Computed values

When HfSnS2Te2 (P3m1, no. 156) is calculated with DFT-HSE06, the density of states within about 0.2 eV of the Fermi level is 0.133 states/eV per atom.
When ordered Cs0.5Rb0.5In0.5Ga0.5O2 (I-4, no. 82) is calculated with MACE-MPA-0 (machine-learned potential), the elastic Debye temperature is 230.9 K.
We ran MACE-MPA-0 (machine-learned potential) on Ag2HgSiSTe3 (Cm, no. 8) (remark: without LO-TO splitting) and found that its top optical phonon is 453 cm-1.
We ran PBE0 on PtSe6Br2 (P-1, no. 2) and found that its calculated band gap is 2.56 eV.
When AgNCO (Cmcm, no. 63) (+2% biaxial strain in the (100) plane) is calculated with HSE06+D3 (remark: doubtful: it relaxed to a cell whose proportions differ from the given one's by over 8%), the volume is 15.8 Å³/atom.
We ran DFT-PBEsol on RuCu2Al4 (I4/mmm, no. 139) and found that its density of states within about 0.2 eV of the Fermi level is 0.482 states/eV per atom, its shear modulus (Hill average) is 67.52 GPa, its Young's modulus (Hill average) is 174.4 GPa, its elastic constant C11 is 210.5 GPa, its elastic constant C12 is 100.4 GPa and its elastic constant C13 is 117.2 GPa.
We ran r²SCAN+SOC on TiNbNi2Zn2 (P-3m1, no. 164) and found that its volume is 13.4 Å³/atom.
When B4NAs3 (Pmm2, no. 25) is calculated with DFT-HSE06, the volume is 11.5 Å³/atom.
When Ti4CoAg (P4/mmm, no. 123) is calculated with DFT-r2SCAN, the lowest optical phonon at the zone centre (negative if imaginary) is 95.15 cm⁻¹.
When NiAs-type ScTe is calculated with DFT (LDA), the lowest optical phonon at the zone centre (negative if imaginary) is 124.9 cm⁻¹.
When half-Heusler ZrRuTe (+0.8% uniaxial strain along [111]) is calculated with DFT-r2SCAN (remark: without LO-TO splitting), the top optical phonon is 211 cm-1.
We ran DFT-HSE06 on ordered Sr1.5Ca0.5Ga (P4/mmm, no. 123) and found that its bulk modulus is 21 GPa.